When a 4-layer stack of BN in Ab Ca Bc Cb stacking (stacking written from the bottom layer up, anion sites capitalized) is calculated with optB86b-vdW (remark: not checked against measurements), the lattice const. (fixed to the 1L value) is 2.510 angstrom, the interlayer binding energy Eb per interface is 25.28 meV/Å^2, the electrostatic potential step Δφ across the slab (vacuum above minus below) is -289.2 mV and the perpendicular 2D polarization P⊥ (positive from bottom to top) is -2.561 pC/m.
We ran rev-vdW-DF2 on a 5-layer stack of WSe2 in AbA BcB CaC AcA BaB stacking (sites lettered from the bottom, anions in capitals) (remark: not checked against measurements) and found that its lattice const. (fixed to the 1L value) is 3.299 angstrom, its interlayer binding energy Eb per interface is 22.64 meV/Å^2, its electrostatic potential step Δφ across the slab (vacuum above minus below) is -53.3 mV and its perpendicular 2D polarization P⊥ (positive from bottom to top) is -0.472 pC/m.
When a 5-monolayer-thick MoS₂ film stacked AbA/BcB/AbA/CaC/AcA from bottom to top (stacking written from the bottom layer up, anion sites capitalized) is calculated with LDA (remark: not checked against measurements), the lattice const. (fixed to the 1L value) is 3.120 angstrom, the electrostatic potential step Δφ across the slab (vacuum above minus below) is 81.9 mV and the perpendicular 2D polarization P⊥ (positive from bottom to top) is 0.725 pC/m.
We ran LDA on 5L-WS₂ in the AbA-BcB-AbA-BcB-AbA configuration (stacking written from the bottom layer up, anion sites capitalized) (remark: not checked against measurements) and found that its lattice const. (fixed to the 1L value) is 3.131 angstrom, its electrostatic potential step Δφ across the slab (vacuum above minus below) is 0.0 mV and its perpendicular 2D polarization P⊥ (positive from bottom to top) is 0.000 pC/m.